compound	system	functional	Ce–O(carboxy) WBI	lowest Ce–OH2 Wiberg bond index	largest Ce–O(water) Wiberg bond index
aqueous [Ce(C2F3O2)(H2O)8]²⁺	tricapped trigonal prismatic, doublet, ligand bound by 1 carboxyl O; ligand, in any protonation state: trifluoroacetate	ωB97M-V/SMD//B3LYP-D4 with no outer waters	0.30	0.28	0.30